At the transition-state theory on HSE06-D3(BJ)//r²SCAN+rVV10 level, tetrakis(dimethylamido)hafnium adsorbed on a full inhibitor layer of CF3C2H4SH (bound by CF3C2H4SH + OH* → C3H4SF3* + H2O; 3.3 per nm²) on amorphous HfO2 with 6.7 OH per nm² (1.19 nm² cell, gas at 10 Pa) (remark: not checked against measurements; one patch of a glass that a learned potential made; with estimated vibrations) shows a log10(equilibrium coverage) of the molecularly adsorbed species at 250 °C, as a fraction of sites and with reactions neglected of -8.3.